With r2SCAN+rVV10 shifted to the HSE06 gap, we obtain for K3Ac3ZrS8 [R-3m] a photon energy at which the direct absorption coefficient reaches 1 μm⁻¹ of 3.19 eV, a theoretical absorption onset energy minus bandgap of 0.08 eV, a photon energy at which the direct absorption coefficient reaches 10 μm⁻¹ of 3.53 eV, an α_direct at λ = 589 nm of 0.00 per μm and a theoretical maximum power conversion efficiency of a 0.5 μm thick solar cell from direct absorption of 2.9 %.

With r2SCAN shifted to the HSE06 gap, we obtain for NaSrMg2F7 [Imma] a photon energy at which the direct absorption coefficient reaches 1 μm⁻¹ of 9.03 eV, a theoretical absorption onset energy minus bandgap of 0.24 eV, a photon energy at which the direct absorption coefficient reaches 10 μm⁻¹ of 9.82 eV, an α_direct at λ = 589 nm of 0.00 per μm and a theoretical maximum power conversion efficiency of a 0.5 μm thick solar cell from direct absorption of 0.0 %.

Calculations on C10H8Cl2I2N2Pt [C2/c] with r2SCAN+rVV10 shifted to the HSE06 gap yield a photon energy at which the direct absorption coefficient reaches 1 μm⁻¹ of 3.72 eV, a theoretical absorption onset energy minus bandgap of 0.08 eV, a photon energy at which the direct absorption coefficient reaches 10 μm⁻¹ of 4.22 eV, an α_direct at λ = 589 nm of 0.00 per μm and a theoretical maximum power conversion efficiency of a 0.5 μm thick solar cell from direct absorption of 0.4 %.

Calculations on K3NpO4 [P2/c] with r2SCAN shifted to the HSE06 gap yield a photon energy at which the direct absorption coefficient reaches 1 μm⁻¹ of 3.18 eV, a theoretical absorption onset energy minus bandgap of 0.04 eV, a photon energy at which the direct absorption coefficient reaches 10 μm⁻¹ of 3.61 eV, an α_direct at λ = 589 nm of 0.00 per μm and a theoretical maximum power conversion efficiency of a 0.5 μm thick solar cell from direct absorption of 2.6 %.

Calculations on CsSbP2S7 [C2] with r2SCAN+rVV10 shifted to the HSE06 gap yield a photon energy at which the direct absorption coefficient reaches 1 μm⁻¹ of 2.93 eV, a theoretical absorption onset energy minus bandgap of 0.16 eV, a photon energy at which the direct absorption coefficient reaches 10 μm⁻¹ of 3.02 eV, an α_direct at λ = 589 nm of 0.00 per μm and a theoretical maximum power conversion efficiency of a 0.5 μm thick solar cell from direct absorption of 5.1 %.

Calculations on PbCdI2Br2 [C2/m] with r2SCAN+rVV10 shifted to the HSE06 gap yield a photon energy at which the direct absorption coefficient reaches 1 μm⁻¹ of 3.77 eV, a theoretical absorption onset energy minus bandgap of 0.42 eV, a photon energy at which the direct absorption coefficient reaches 10 μm⁻¹ of 3.90 eV, an α_direct at λ = 589 nm of 0.00 per μm and a theoretical maximum power conversion efficiency of a 0.5 μm thick solar cell from direct absorption of 0.3 %.

Calculations on BaMnFeF7 [C2/c] with r2SCAN+U shifted to the HSE06 gap yield a photon energy at which the direct absorption coefficient reaches 1 μm⁻¹ of 2.81 eV, a theoretical absorption onset energy minus bandgap of 0.00 eV, a photon energy at which the direct absorption coefficient reaches 10 μm⁻¹ of 3.35 eV, an α_direct at λ = 589 nm of 0.00 per μm and a theoretical maximum power conversion efficiency of a 0.5 μm thick solar cell from direct absorption of 4.4 %.

Calculations on C11H9F2N3O [P-1] with r2SCAN+rVV10 shifted to the HSE06 gap yield a photon energy at which the direct absorption coefficient reaches 1 μm⁻¹ of 4.50 eV, a theoretical absorption onset energy minus bandgap of 0.02 eV, a photon energy at which the direct absorption coefficient reaches 10 μm⁻¹ of 4.80 eV, an α_direct at λ = 589 nm of 0.00 per μm and a theoretical maximum power conversion efficiency of a 0.5 μm thick solar cell from direct absorption of 0.0 %.

With r2SCAN shifted to the HSE06 gap, we obtain for Ba2AgO2F [R-3m] a photon energy at which the direct absorption coefficient reaches 1 μm⁻¹ of 4.16 eV, a theoretical absorption onset energy minus bandgap of 0.08 eV, a photon energy at which the direct absorption coefficient reaches 10 μm⁻¹ of 4.25 eV, an α_direct at λ = 589 nm of 0.00 per μm and a theoretical maximum power conversion efficiency of a 0.5 μm thick solar cell from direct absorption of 0.0 %.

With r2SCAN+rVV10 shifted to the HSE06 gap, we obtain for Ba4WN4Cl2 [P2_1/m] a photon energy at which the direct absorption coefficient reaches 1 μm⁻¹ of 3.66 eV, a theoretical absorption onset energy minus bandgap of 0.35 eV, a photon energy at which the direct absorption coefficient reaches 10 μm⁻¹ of 4.04 eV, an α_direct at λ = 589 nm of 0.00 per μm and a theoretical maximum power conversion efficiency of a 0.5 μm thick solar cell from direct absorption of 0.7 %.

With r2SCAN+rVV10 shifted to the HSE06 gap, we obtain for Cs2CdZrS4 [Fddd] a photon energy at which the direct absorption coefficient reaches 1 μm⁻¹ of 4.31 eV, a theoretical absorption onset energy minus bandgap of 0.36 eV, a photon energy at which the direct absorption coefficient reaches 10 μm⁻¹ of 4.42 eV, an α_direct at λ = 589 nm of 0.00 per μm and a theoretical maximum power conversion efficiency of a 0.5 μm thick solar cell from direct absorption of 0.0 %.

With r2SCAN+rVV10 shifted to the HSE06 gap, we obtain for C12H23N2P [Cmc2_1] a photon energy at which the direct absorption coefficient reaches 1 μm⁻¹ of 4.62 eV, a theoretical absorption onset energy minus bandgap of 0.00 eV, a photon energy at which the direct absorption coefficient reaches 10 μm⁻¹ of 4.69 eV, an α_direct at λ = 589 nm of 0.00 per μm and a theoretical maximum power conversion efficiency of a 0.5 μm thick solar cell from direct absorption of 0.0 %.